Within ωB97M-V//ωB97X-D3(BJ), gaseous Mo(CO)4(N2) (name: tetracarbonyl(dinitrogen)molybdenum) (remark: not checked against measurements; far from the other functionals) is found to have an adiabatic ionization energy of 7.65 eV.
An O atom (bonded to 2 Ga and 1 Zn; 3.96 Å from the defect) at interstitial H (charge +1; as a hydroxyl; nearest metals Ga at 2.2 Å, Ga at 2.3 Å, Ga at 2.6 Å, Ga at 2.8 Å and Ga at 3.4 Å) in amorphous Ga-Zn oxide (Ga:Zn = 2:1) was studied in r²SCAN (remark: not checked against measurements; a learned potential made the glass; without the cell's charged background, about 0.2 eV higher per unit of positive charge; with the core hole its sign may differ), where its initial-state contribution to the O 1s binding energy shift from the average over O atoms in the defect-free film equals -0.33 eV and its initial-state O 1s core-level shift (CLS) from the same atom's binding energy in the pristine structure equals 0.14 eV.
the dissociation of adsorbed Mo(NH)F₂ into adsorbed MoNF₂ and H on Mo/N-terminated β-Mo₂N(001) was studied in harmonic transition-state theory on r2SCAN+rVV10//rev-vdW-DF2 (remark: the same calculation in rev-vdW-DF2 missed its lab check on barriers; the barrier may be too low, as DFT didn't follow the whole path), where its log₁₀ of the forward rate constant k_f (s⁻¹) at 200 °C equals 2.5, its log₁₀ of the forward rate constant k_f (s⁻¹) at 300 °C equals 4.3, its log₁₀ of the forward rate constant k_f (s⁻¹) at 400 °C equals 5.5 and its log10(k_rev/s⁻¹) at 300 °C, per site at unit coverages equals 4.2.
One NO molecule in a-Si:H with 10 at.% H (H₁₂Si₁₀₈ model) (most stable site in a single supercell, center 2.22 Å from the nearest unperturbed host atom, shortest guest–host distance d(N–H) = 2.40 Å) was studied in r2SCAN+rVV10 (remark: not checked against measurements; a learned potential made the glass; the search can miss sites where the gas takes an electron or reacts; for the intact gas, which may also react with the glass), where its solution energy (relative to the free gas, negative if bound) equals -0.13 eV and its ZPE correction to E_sol equals 0.03 eV.